compound & space group & case & method & remark & low-frequency dielectric constant & observed \\
\hline
AsMgNa & P4/nmm & - & DFT-PBEsol & doubtful & 16.9 & - \\
InGa4AlP6 & R3 & +2% biaxial strain in the (0001) plane & r²SCAN+D3(BJ) & - & 11.4 & - \\
Al$_3$As$_2$P & Imm2 & - & DFT-PBEsol & - & 11.2 & - \\
ferroelectric LiNbO3 & R3c & -3% uniaxial strain along [1-100], other dimensions held & DFT-r2SCAN & - & 32.7 & unstrained LiNbO3 (R3c): static permittivity = 28 (single crystal, 298 K, component along modulating field) \\